Simulation summary

Calculations on an In atom (bonded to 5 O; 3.84 Å from the defect) at an O vacancy (charge +2; the missing O was bonded to 2 Ga and 1 Zn; nearest metals Zn at 1.7 Å, Ga at 2.6 Å, Ga at 2.8 Å, Ga at 3.6 Å and Ga at 3.7 Å) in amorphous InGaZnO4 of low density (5.24 g/cm³) with HSE06 on r2SCAN geometries (remark: such values missed their lab check, which had only other elements; a learned potential made the glass; includes a lasting rearrangement of the glass) yield a QCC C_Q for In-115 of 284 MHz.